First-principles data

ScCoSi (space group P-62m) was studied in PBEsol, where its ρ_calc equals 5.19 g cm⁻³, its energy relative to competing phases equals 89 meV per atom and its DOS at EF equals 0.44 per eV per atom. Ca4RuO6 (space group R-3c, #167) was studied in r²SCAN, where its cell volume per atom equals 12.7 Å3/atom. CdAl4Sb4S (space group I-4, #82) was studied in r2SCAN+rVV10, where its net magnetic moment μ equals 0.00 μB per atom. As3Se2 (space group R-3m, #166) was studied in r2SCAN+rVV10, where its formation energy per atom equals -0.02 eV atom⁻¹. Ce3Zr5O16 (space group C222, #21) was studied in r²SCAN, where its ρ_calc equals 6.43 g cm⁻³, its energy relative to competing phases equals 46 meV per atom and its cohesive energy (E_coh) equals 7.26 eV atom⁻¹. CaCu3Al2 (space group P6/mmm, #191) was studied in r²SCAN, where its modulus of rigidity equals 53 GPa and its Young's modulus (Y) equals 133 GPa. Within r²SCAN, Cs3VSe4 (space group I-43m, #217) is found to have a CB to CB+1 separation ΔE at the CBM k-point of 0.00 eV, a minimum energy spacing between the highest and second-highest valence bands near the band edge of 0.00 eV, a hole effective mass in the lightest direction of 2.30 m0, a highest hole effective mass in any crystal direction of 2.30 m0, a magnitude of the exchange splitting of the valence band edge of 0.00 eV and an energy separation to the next band at the valence band maximum of 0.00 eV. K2SrV4O12 (space group P4/nbm) was studied in r2SCAN+U, where its modulus of rigidity equals 24 GPa and its Young's modulus (Y) equals 62 GPa. a Ni14ZnSi(110) slab (space group I4/mmm, #139) was studied in r²SCAN, where its specific surface energy equals 2.26 J m-2. Within RPA on RPBE's orbitals, for r2SCAN's lowest face, TiTaC2 (space group R-3m, #166) is found to have an E_surf (RPA) of 2.02 J m-2. Within HSE06, double perovskite Ba2TmNbO6 (remark: 4f levels left out) is found to have a theoretical Eg^dir of 4.52 eV. Sr2Zn2As3 (space group C2/m, #12) was studied in r2SCAN+rVV10, where its elongation of the Wulff shape equals 1.173, its degree of flatness of the equilibrium particle shape equals 1.03, its percentage area of the main crystallographic form in the equilibrium habit equals 27 %, its weighted surface energy γ̄ (Wulff shape) equals 0.76 J m-2, its 5 nm particle formation energy equals -0.811 eV atom⁻¹ and its sphericity (Wulff construction) equals 0.92.